adsorbate-free amorphous Al2O3, reaction [C6H5N]H* + Ru(EtCp)2 → [C6H5N]Ru(EtCp)* + EtCpH (Ru(EtCp)2 = bis(ethylcyclopentadienyl)ruthenium) at a full inhibitor layer of aniline (bound by aniline → C6H6N* + H*; 2.7 per nm²), less one molecule per cell,, surface cell area 1.11 nm² by HSE06-D3(BJ)//r2SCAN+rVV10 (remark: not checked against measurements; one patch of a glass that a learned potential made) -> apparent barrier (transition state vs. separated reactants) 2.57 eV, ΔE_rxn (separated reactants → adsorbed products) 1.33 eV, reaction energy including product desorption, relative to the separated reactants 1.92 eV